amorphous GaZnO_x (Ga/Zn = 1/5), O atom (bonded to 2 Ga and 2 Zn; 3.88 Å from the defect) at an O vacancy holding two H (charge +2; as one H on metal and a hydroxyl; the missing O was bonded to 1 Ga and 3 Zn; nearest metals Ga at 1.8 Å, Zn at 1.9 Å, Zn at 2.5 Å, Ga at 3.2 Å and Zn at 3.2 Å) by r²SCAN (remark: such values missed their lab check; a learned potential made the glass) → C_Q (e²qQ/h) of ¹⁷O 2.04 MHz, asymmetry parameter of the nuclear quadrupole interaction 0.61
monoclinic ZrO2 (P21/c), Ge on Zr's site next to Ge on Zr's site, charge +1, spin 1/2, about Ci symmetry, nucleus: O with 1 Ge at 1.85 Å and 2 Zr at 2.26 to 2.73 Å, with the most spin, mean of 2 alike by PBEsol on HSE06 geometries → ¹⁷O Fermi contact term -67.2 MHz, anisotropic ¹⁷O hyperfine coupling constant b (A∥ = a + 2b) -70.0 MHz, ¹⁷O quadrupole coupling constant 6.69 MHz, Voronoi spin population of the atom 0.451 electrons
an O vacancy with Mg in place of Hf beside it near the interface of monoclinic HfO2(001) on amorphous SiO2, 0.2 Å into the monoclinic HfO2 from interface 1 by r²SCAN (remark: one site in one model; a metastable level in HSE06; the defect moves or rebonds away from this site; a nearby site is lower; a lower state of another sort isn't counted; involves a charge at which the stack's own anions bond to each other; the same calculation in HSE06 missed its lab check) → ε(+2/+1) − E_VBM (monoclinic HfO2) 2.22 eV
interfacial diffusion of Li at the Rh(111)/α-Al2O3(0001) coincidence interface with Al termination, coincidence-site match of 3:1 surface cells, θ = 30°, Al2O3 strain -2.2%, -2.2% by RPBE (remark: the same calculation in r2SCAN missed its lab check; an idealized interface; the cell's two interfaces act on each other across the thin layer) → ΔE_seg (reference: most stable solute site in bulk Rh, negative = segregation favored) -0.80 eV
elementary step SiH3CH3* → CH3* + SiH3* on NiSi(111) (Ni/Si termination) precovered with 2.6 PF3 per nm², lateral cell area: 1.16 nm² by r²SCAN+rVV10//rev-vdW-DF2 (remark: the same calculation in rev-vdW-DF2 missed its lab check on clean surfaces' barriers; the clean surface was searched harder than the layer) → transition-state energy relative to that on the clean surface, both referenced to the gas phase 0.19 eV
one excess Ir atom in hydrogenated a-SiCN at 21 at.% H, +2 charge state, Fermi level at the middle of the gap, averaged over supercells using the most stable site in each by DD-PBE0 on r²SCAN geometries (remark: not checked against measurements; the glass is a bond-switching model; the guest binds to a flaw of the glass in some cells; the glass settled further in some cells; an electronic state is unsure) → E_sol (ref. free Ir atom) -5.13 eV
SnO2 (P42/mnm) heavily doped with Te to 1.1×10²¹ cm⁻³ (4.17% substitution of Sn), periodic arrangement of neutral dopant atoms, cell size and shape as in the undoped r2SCAN bulk by r²SCAN (remark: not checked against measurements) → mean normal strain (εxx + εyy + εzz)/3 on freeing the cell 0.260 %, Δc/c upon cell relaxation 0.353 %, relative linear expansion perpendicular to c expected on cell optimization 0.214 %, dopant-induced linear strain normalized to dopant density 2.26 Å^3, calculated band gap change due to dopant-induced lattice strain alone -0.094 eV
zinc-blende SiGe (F-43m), vacancy of Ge next to a vacancy of Ge, an ordered alloy, net spin 0 μB at charge 0 and 1 μB at charge -1 by r²SCAN (remark: the same atoms are lower as another defect; the spin is unsure; may be a broken-symmetry spin state; such values missed their lab check) → ΔE_rel at q = 0, initial geometry q = -1 0.09 eV, Huang-Rhys parameter for charge state 0, from the relaxed geometry of charge state -1 5.9, ħω_eff, charge state q = 0, along the 0/-1 configuration coordinate 15 meV, ΔE_rel at q = -1, initial geometry q = 0 0.14 eV, Huang-Rhys parameter for charge state -1, from the relaxed geometry of charge state 0 8.0, ħω_eff, charge state q = -1, along the 0/-1 configuration coordinate 18 meV
hexagonal lanthanum(III) oxide (P-3m1, no. 164), N at the O position complexed with Hf at the La position (N(O)–Hf(La)), charge +1, spin 1/2, on the O site with 6 La at a mean 2.73 Å, about C1 symmetry, nucleus: Hf with 5 O at 2.04 to 2.19 Å and 1 N at 2.32 Å, part of the defect, 2.32 Å from the atom with the most spin by PBEsol on HSE06 geometries (remark: this charge is never the stable one) → Voronoi spin population of the atom -0.011 electrons
amorphous InZnO_x (In/Zn = 1/5), In atom (bonded to 4 O; to 5 O without the defect; 2.35 Å from the defect) at an O vacancy (charge +2; the missing O was bonded to 3 In and 1 Zn; nearest metals In at 2.3 Å, In at 2.4 Å, In at 2.7 Å, Zn at 2.8 Å and Zn at 3.2 Å) by r²SCAN (remark: not checked against measurements; a learned potential made the glass; without the cell's charged background, about 0.2 eV higher per unit of positive charge; with the core hole its sign may differ) → initial-state In 1s core-level shift (CLS) from the mean In binding energy in the defect-free film 0.47 eV, defect-induced initial-state shift in the In 1s binding energy of the same atom 0.38 eV
clean InP(110), O atom (bonded to P and In of the surface) of reacted RuO4 (split into O3Ru (on In and P) and O (on In and P)), surface coverage 0.68 nm⁻² by PBEsol ΔSCF on r²SCAN+rVV10 geometries (remark: its lab check passed, but had no case like this; other products may be lower) → O 1s core-level binding energy (CLBE, from the surface's pre-adsorption vacuum level, aligned to one measured peak) 536.27 eV
F-substituted a-HfO2 that started with 6.7 OH per nm², with 3.3 F per nm² replacing OH, recoil ejection of HfF2 from the surface, outward normal recoil on the HfF2 moiety as a whole, bridging ligands shared with neighbours included, surface coordination 4 Hf-O/1 F-Hf, Hf 1.91 Å down from the highest atom, 1.19 nm² surface cell, 0 K by r²SCAN molecular dynamics (remark: not checked against measurements; may be off, as the trajectory didn't conserve energy well; a learned potential made the glass) → estimated final outward KE of escaped HfF2(OH)2 following a recoil of 13.9 eV 0.31 eV
bare α-Al2O3(0001), reaction Al* + In(CH3)3(g) → [1 In in Al's place]* + Al(CH3)3(g) at a top Al atom (originally bonded to 3 O), 1.37 nm² cell by RPBE//r²SCAN+rVV10 (remark: not checked against measurements) → energy of reaction for the conversion 3.29 eV
Si-O bond scission in Si(CH3)(OH)2-OSi(OH)3 (low-k OSG cluster model) by aqueous HF in the presence of H3PO4, associative reaction path, 1 M etchant as a preformed complex, 3 added explicit waters by r²SCAN-D4/SMD//B3LYP-D4 (remark: this method missed its lab check) → Gibbs free energy barrier at 25 °C (largest rise from the reactants or any preceding minimum) 53.0 kJ mol⁻¹, lg(k/s⁻¹) per bond from Eyring theory at 25 °C and c(preassociated etchant) = 1 mol/L 3.5
ordered In0.25Al0.75As (P-43m, no. 215), La at the Al position (La(Al)), ordered alloy, elemental reference states for all atomic chemical potentials by r²SCAN with HSE06 band edges (remark: not converged with the cell's size; not checked against measurements) → midgap formation energy -0.06 eV, stable charge state q at midgap EF 0.00 e
amorphous InGaO_x (In/Ga = 1/5), Ga atom (neighbours O at 1.89, 1.93, 1.93 and 2.14 Å; H at 1.65 Å; nearest metal Ga at 2.89 Å; 1.65 Å from the defect) at an O vacancy holding one H (charge +1; as H on metal; the missing O was bonded to 1 In and 2 Ga; nearest metals Ga at 2.0 Å, In at 2.1 Å, Ga at 3.0 Å, Ga at 3.1 Å and Ga at 3.6 Å) by r²SCAN (remark: such values missed their lab check; a learned potential made the glass; the sign means little, as η is near 1) → ⁷¹Ga QCC (C_Q) 19.0 MHz, asymmetry parameter of the nuclear quadrupole interaction 0.85
interfacial Ge dangling bond (Si₂Ge back-bonds) at SiO2 on unstrained Si0.5Ge0.5(001), 0.9 Å into the Si0.5Ge0.5 from interface 1, total charge 0, reaction: Ge• + H2S → Ge-SH + H by RPBE (remark: one path at one site in one model; the released atom ends up bonded, not free; not checked against measurements) → reaction energy, ΔE 0.32 eV
α-cristobalite SiO2(101) with 4.9 single silanols per nm², loss peak (mostly the antisymmetric C-H stretch of CH3 bonded to Si) in the infrared difference spectrum (after less before, reacting groups only, field normal to the surface, 20 cm-1 line width) of the step O-SiMe3* + MgCp2 → O-Mg(C5H5)* + Si(C5H5)Me3 (earlier: SiMe3(NMe2) binds at O-H and loses NMe2 as HNMe2), 1.6 nm² cell by r²SCAN+rVV10 (remark: not checked against measurements; the product may have lower forms) → decrease in IR intensity per cell (single-line equivalent, matched by peak height) 16 km/mol
clean RuO2(110) surface, ordered monolayer of the thiol C4H10S (R-SH → RS* + H*, R = butyl, H* on a surface anion), 2-molecule cell, 5.1 molecules/nm² by r²SCAN+rVV10 on rev-vdW-DF2 geometries (remark: not checked against measurements; r2SCAN+rVV10's magnetism here may be an artefact) → work function of the surface without the monolayer 5.61 eV
ordered Hf0.5Zr0.5O2 (Pc, no. 7), W at the Hf position complexed with N at the O position (W(Hf)–N(O)), polar orthorhombic phase, Hf and Zr in alternate (001) planes, charge 0, spin 1/2, on the O site with 2 Hf and 1 Zr at a mean 2.11 Å, about C1 symmetry, nucleus: W with 1 N at 1.77 Å and 5 O at 1.99 to 2.30 Å, part of the defect and with the most spin by HSE06 (remark: transition-metal guests' couplings missed their lab check; much of the isotropic part may be the PAW potential's error; the PAW potential made test molecules' isotropic parts too large; the orbital term is left out, and may be large; the isotropic part lacks core polarization; in a test radical the isotropic part was over 25% off the all-electron value) → ¹⁸³W A-tensor principal component with the smallest absolute value -151 MHz, principal ¹⁸³W hyperfine coupling constant (second largest in magnitude) -154 MHz, largest-magnitude ¹⁸³W HFC principal component -259 MHz
cuprite (dicopper oxide), H interstitial defect complexed with Na at the Cu position (H(i)–Na(Cu)), C1 geometry, q = +1 by r²SCAN (remark: the structure may be metastable in r2SCAN) → d(H–O) at the defect 0.983 angstrom, total magnetic moment (spin contribution) 0 Bohr magnetons
fourth intermediate in the aqueous cleavage of the Si-O bond of Si(OH)3-OB(OH)3⁻ (a cluster model of borosilicate glass) by HF with HCl, 3 further explicit waters, etchant at 1 mol/L, its parts already together, associative path; at this point: adduct by ωB97M-V/SMD//B3LYP-D4 → bond order (Wiberg) of the Si–O linkage to the departing fragment 0.37, central Si atomic charge (IAO) 1.92 e, IAO charge q(O) of the leaving atom -0.73 e, bond order (Wiberg) of the new Si–F linkage 0.51
NH2NH adsorbate on the Mo(321) slab with a pre-existing adlayer of 2.4 Cp rings/nm², lateral cell area: 1.67 nm² by r²SCAN+rVV10//rev-vdW-DF2 (remark: the same calculation in rev-vdW-DF2 missed its lab check on clean surfaces; the layer has a lower arrangement that the search missed; the clean surface's cell may differ in width) → E_ads − E_ads(clean surface), positive if weaker 0.59 eV
(10-14)-oriented MnCl2 surface, reaction Mn(SCH3)* + Cl* → Mn vacancy + MnCl(SCH3)(g) at a top Mn atom (originally bonded to 5 Cl), A = 1.58 nm² per surface cell by r²SCAN+rVV10 (remark: not checked against measurements) → E_des(etch product) 3.17 eV